DFT results

We ran HSE on CaMgHg2Al2 intermetallic in P-3m1 and found that its density of states within about 0.2 eV of the Fermi level is 0.261 states/eV per atom.
When MgSnSTe in Amm2 is calculated with vdW-DF-cx (remark: doubtful: it includes the strain energy of another functional's geometry), the formation energy is -0.73 eV/atom.
We ran GGA-PBEsol on YLuN2 (yttrium lutetium nitride) in P-3m1 (-1.2% biaxial strain in the (0001) plane) and found that its volume is 13.4 Å³/atom.
We ran PET-OMat-S (machine-learned potential) on CdHgSeTe in Pmm2 (remark: without LO-TO splitting) and found that its highest zone-center phonon frequency is 156 cm-1.